We ran DFT (PBEsol) on orthorhombic WNi3(100) surface in Pmmn (treated as non-magnetic) and found that its WF is 5.2 eV.

When the (118) surface of MnPd7As2 in I4/mmm is calculated with r2SCAN meta-GGA, the WF is 4.8 eV.

When tetragonal CePt2In6Pb(103) surface in I4/mmm is calculated with RPBE, the WF is 3.3 eV.

We ran r2SCAN meta-GGA on rhombohedral Ta2Nb2C3(10-14) surface in R-3m and found that its WF is 3.6 eV.

When monoclinic Ta2NiSi2(31-1) surface in C2/m (treated as non-magnetic) is calculated with r2SCAN meta-GGA, the WF is 4.5 eV.

We ran r2SCAN meta-GGA on L10 PdCd(100) surface and found that its WF is 4.0 eV.

When tetragonal NbNi2B2(110) surface in I4/mmm is calculated with r2SCAN meta-GGA, the WF is 4.4 eV.

When the (10-14) surface of Sc2SbS in R-3m is calculated with r2SCAN meta-GGA, the WF is 3.6 eV.

We ran r2SCAN meta-GGA on cubic Sc2PdGe(111) surface in Fm-3m and found that its WF is 3.4 eV.

We ran r2SCAN meta-GGA on trigonal MgNb2Ru3(11-20) surface in P-3m1 and found that its WF is 4.5 eV.

We ran r2SCAN meta-GGA on the (201) surface of Hf4N3 in C2/m and found that its WF is 3.4 eV.

When monoclinic NaTl3Se4(10-1) surface in P2/c is calculated with r2SCAN+rVV10, the WF is 4.7 eV.

We ran r2SCAN meta-GGA on monoclinic Y5HfN6(10-1) surface in C2/m and found that its WF is 1.8 eV.

When monoclinic Zr5N2(010) surface in C2/c is calculated with r2SCAN+rVV10, the WF is 3.5 eV.

When orthorhombic YMnAl(013) surface in Imma is calculated with r2SCAN meta-GGA, the WF is 3.7 eV.

When α-Na2MgPb(0001) surface is calculated with r2SCAN+rVV10, the WF is 2.3 eV.